Simulation summary

Compound, Case, Functional, Remark, Result
Ru thermal ALD process CpRu(CO)2Et/H2O on Ru(10-15), "doses: 10 Pa for 2 s then 100 Pa for 10 s, with 5 s purges", a mean-field microkinetic model on RPBE//rev-vdW-DF2 (worse than guessing on published processes), "this model missed its lab check; every site acts as a step edge in the model; the precursor already loosens a ligand as it lands; the model has no sink for the precursor's carbon, so any that stays limits growth; self-limited growth", net growth per cycle (GPC) of Ru at 400 °C 1.7 atoms/nm²
"RuH2(PF3)4–purge–SiH4–purge–H2–purge sequence for thermal atomic layer deposition of RuSi on RuSi(110) (CsCl prototype, Ru/Si surface termination)", "doses: 10 Pa for 2 s then 100 Pa for 10 s then 100 Pa for 10 s, with 5 s purges", a mean-field microkinetic model on rev-vdW-DF2 (worse than guessing on published processes), "this model missed its lab check; growth from the precursor alone may be false; self-limited growth, off the film's composition", net growth per cycle (GPC) of Ru at 100 °C 1.4 atoms/nm²; net growth per cycle (GPC) of Si at 100 °C 2.0 atoms/nm²